* monoclinic ClI3Mn2 (space group C2): r²SCAN+U+rVV10 mass per unit volume 4.01 g cm⁻³, decomposition energy (negative if stable) 81 meV atom⁻¹
* CaB2C4 (space group Amm2): r2SCAN meta-GGA mass per unit volume 2.30 g cm⁻³, decomposition energy (negative if stable) -13 meV atom⁻¹, cohesion energy 6.74 eV per atom
* tetragonal Co4Mn2NbSi (space group P4/mmm): r2SCAN meta-GGA magnetization M 1.37 μ_B/atom
* CuFeO(PO4) (space group C2/c): DFT (PBEsol) maximum magnetic moment on an individual atom 3.53 μB, saturation magnetization 0.00 T, min(E_non-FM) − EFM -179 meV per magnetic atom